| crystal | case | method | remark | log10 of the reaction probability per collision from the gas (300 °C, if the layer doesn't block it) |
|---|---|---|---|---|
| NH₃(ads) → NH₂(ads) + H(ads) on Mo(110) at a PhEt precoverage of 1.1 nm⁻² | 1.75 nm² cell, PhEt: ethylbenzene | harmonic transition-state theory on optB88-vdW//rev-vdW-DF2 | the same calculation in rev-vdW-DF2 missed its lab check on clean surfaces' barriers; any barrier to entering the layer is left out | -0.6 |